Simulation summary

Ti2Cr (space group Cmcm), +2.4% uniaxial strain along [010] by PBEsol => V/N 14.7 Å³ per atom